According to r2SCAN, an In atom (bonded to 5 O; to 6 O without the defect; 2.36 Å from the defect) at an O vacancy (charge +2; the missing O was bonded to 2 In and 2 Zn; nearest metals In at 2.4 Å, In at 2.5 Å, Zn at 2.5 Å, Zn at 2.9 Å and Zn at 2.9 Å) in In-Zn-O in the amorphous phase (In:Zn at. ratio 1:3) (remark: not checked against measurements; a learned potential made the glass; without the cell's charged background, about 0.2 eV higher per unit of positive charge; with the core hole its sign may differ) has an initial-state In 1s binding-energy shift (relative to its element's mean in the defect-free film) of 0.37 eV and an initial-state In 1s binding-energy shift (relative to the same atom without the defect) of 0.27 eV.

According to r2SCAN, an In atom (bonded to 6 O; 3.89 Å from the defect) at interstitial H (charge -1; as H on metal; nearest metals In at 1.8 Å, In at 2.3 Å, In at 2.5 Å, In at 3.1 Å and In at 3.1 Å) in amorphous In-Zn oxide (In:Zn = 5:1) (remark: not checked against measurements; a learned potential made the glass; usually not the lowest form at this charge; includes a lasting rearrangement of the glass; without the cell's charged background, about 0.2 eV higher per unit of positive charge; with the core hole its sign may differ) has an initial-state In 1s binding-energy shift (relative to its element's mean in the defect-free film) of -0.05 eV and an initial-state In 1s binding-energy shift (relative to the same atom without the defect) of -0.12 eV.

According to r2SCAN, an In atom (bonded to 7 O; to 6 O without the defect; 2.75 Å from the defect) at interstitial H (charge -1; as a hydroxyl; nearest metals Ga at 2.6 Å, Ga at 2.6 Å, In at 2.6 Å, Ga at 2.6 Å and In at 2.7 Å) in In-Ga-Zn oxide (amorphous, 3:2:1 metal atomic ratio) (remark: not checked against measurements; a learned potential made the glass; it may ionize in a larger cell; metals trap two of the electrons, and in HSE06 such forms are almost never as stable as charge +1; without the cell's charged background, about 0.2 eV higher per unit of positive charge; with the core hole its sign may differ) has an initial-state In 1s binding-energy shift (relative to its element's mean in the defect-free film) of 0.05 eV and an initial-state In 1s binding-energy shift (relative to the same atom without the defect) of 0.02 eV.

According to r2SCAN, an In atom (bonded to 5 O; to 6 O without the defect; 2.42 Å from the defect) at an O vacancy (charge +2; the missing O was bonded to 2 In and 1 Zn; nearest metals Zn at 2.2 Å, In at 2.3 Å, In at 2.4 Å, Zn at 2.7 Å and In at 3.0 Å) in In-Ga-Zn oxide (amorphous, 3:1:2 metal atomic ratio) (remark: not checked against measurements; a learned potential made the glass; includes a lasting rearrangement of the glass; without the cell's charged background, about 0.2 eV higher per unit of positive charge; with the core hole its sign may differ) has an initial-state In 1s binding-energy shift (relative to its element's mean in the defect-free film) of 0.35 eV and an initial-state In 1s binding-energy shift (relative to the same atom without the defect) of 0.34 eV.